First-principles data

According to HSE06, triclinic As3BeGe2MgP (P1) (remark: doubtful: it includes the strain energy of another functional's geometry) has a ΔE_mix vs. I-4 MgBeGe2P4 and I-4 MgBeGe2As4 of 2.635 meV per atom.